Simulation summary

According to r²SCAN, the (111) surface of RuAl (Pm-3m) (15.5 Å slab, with a stepped cut in a cell of 4.22 × 7.30 Å, for the Al atom 0.54 Å below the outermost atom) (remark: r2SCAN probably overstates the clean faces' magnetism) has a Bader charge of 1.60 e, a closest Al-Ru contact of 2.465 Å and a magnetic moment on the atom of 0.02 μB.
At the rev-vdW-DF2 level, the reaction Rh(MeCp)* + O* → Rh* + cyclo[C(CH3)(O)CHCHCHCH]* on Rh(111) (remark: this method missed its lab check; the saddle is only one stage's, and another may be higher; a much lower path may exist; DFT didn't follow the whole path) shows an activation barrier from reactants adsorbed at infinite separation of 2.06 eV.
According to transition-state theory on HSE06-D3(BJ)//r2SCAN+rVV10, the reaction Mo(cht)(CO)3 → Mo(cht)(CO)2* + CO (Mo(cht)(CO)3 = tricarbonyl(cycloheptatriene)molybdenum) at a full inhibitor layer of acetic acid (bound by AcOH + OH* → C2H3O2* + H2O; 3.4 per nm²), less one molecule per cell, on amorphous SiO2 film surface with an areal OH density of 4.1/nm² (1.45 nm² surface unit cell, gas-phase pressure of 10 Pa) (remark: not checked against measurements; from a constrained structure, not a true saddle; one patch of a glass that a learned potential made; the slab has a lower form; with estimated vibrations) has a common logarithm of the forward reaction rate coefficient (per second, from the adsorbed state) at 250 °C of -9.5.
According to HSE06 (partly with r2SCAN force constants) + T-matrix and Boltzmann transport, the point defect Li_{Zn} in ZnInGaO4 (indium gallium zinc oxide) (#160) (ordered approximant, net defect charge -1 e, 1×10²⁶ defects/m³, e-ph scattering omitted) (remark: the same calculation in r2SCAN missed its lab check on dopants that give free carriers; the defect's scattering is probably a little low; the real, disordered material conducts heat much less well) has an average defect scattering rate of 0.5 THz phonons from the force-constant difference alone of 0.0018 ns⁻¹, an average defect scattering rate of 1 THz phonons from the force-constant difference alone of 0.036 ns⁻¹, an average defect scattering rate of 1.5 THz phonons from the force-constant difference alone of 0.23 ns⁻¹, an average defect scattering rate of 2 THz phonons from the force-constant difference alone of 1.1 ns⁻¹, an average defect scattering rate of 3 THz phonons from the force-constant difference alone of 24 ns⁻¹ and an average defect scattering rate of 4 THz phonons from the force-constant difference alone of 51 ns⁻¹.
According to r2SCAN+rVV10, initially clean Mo(110) after adsorption of 28.6 F atoms per nm² (periodic surface cell, 0.84 nm² in area) (remark: a rebuilt layer, which a real surface needn't reach; from a provisional projection) has a mean ICOHP before the modification step for the back bonds to molybdenum that remain intact, at a lifted surface molybdenum atom bonded to 4 of the added fluorine atoms of -2.23 eV and an average ICOHP of the intact back bonds to Mo after modification, for a lifted surface Mo atom bonded to 4 added F of -6.67 eV.
At the rev-vdW-DF2 level, CH3NCH/Ru(0001) shows a nearest surface Ru distance from adsorbate C of 2.02 Å, a nearest surface Ru distance from adsorbate N of 2.09 Å, an intra-adsorbate C–H bond length of 1.10 Å and a length of the longest C-N bond within the adsorbed species of 1.47 Å.
At the RPBE on r2SCAN geometries level, the recoil ejection of Si from the surface of bare Si0.5Ge0.5(100), with buckled dimers (p(2×2)) (kick along the outward normal to the Si atom, which has 2 Si-Ge and 1 Si-Si bonds to the surface and lies 0.90 Å below the highest atom, 1.22 nm² cell at 0 K) (remark: not checked against measurements) shows an energy cost of removing a neutral silicon atom with all atomic positions fixed of 5.38 eV.
At the B2GP-PLYP-D3(BJ)//ωB97X-D3(BJ) level, the gas-phase dissociation AlMe(AsH3) → Al(AsH3) + CH3 (remark: not checked against measurements) shows a bond dissociation energy at 0 K of 2.84 eV.
According to HSE06-D3(BJ)//r2SCAN+rVV10, the reaction GaH2* + F* → Ga vacancy + GaH2F(g) at a top Ga atom (originally bonded to 3 F and 2 O) on fluorine-passivated β-Ga2O3(010) with 11.6 fluorine atoms per nm² (periodic surface cell, 1.37 nm² in area) (remark: not checked against measurements; a state may be metastable; the surface is metastable, as it has a lower form) has an E_des of the etch product of 3.29 eV.
According to PBE0-D3(BJ), the gas-phase reaction ZrH(NMe2)3 → Zr(NMe2)3 + H has a Zr-L bond length in the reactant (L = leaving ligand, bound through H) of 1.895 Å, a total Wiberg-Mayer bond index to the leaving ligand of 0.79, a relaxed force constant (1/compliance constant) of the scissile bond of 138 N/m, a Bader fragment charge of the leaving ligand before dissociation of -0.60 e and a vertical electronic dissociation energy (unrelaxed fragments) of 329 kJ/mol.
According to B2GP-PLYP-D3(BJ)//ωB97X-D3(BJ), dissociative electron ionisation of an isolated GeClI molecule into GeCl⁺, atomic iodine and 2 outgoing electrons (remark: not checked against measurements) has a thermochemical onset at 0 K of 10.13 eV.
According to HSE06+D3(BJ), Cl on S's site with added H near the interface of amorphous HfO2 on monolayer MoS2 (located in the single layer of MoS2, 1.3 Å off interface #1) (remark: one site in one model; includes a wider rearrangement of the stack; not checked against measurements) has a dissociation energy for release of a free H atom, defect charge q = 0 in both initial and final states of 2.98 eV and a dissociation energy for release of a free H atom, defect charge q = -1 in both initial and final states of 2.67 eV.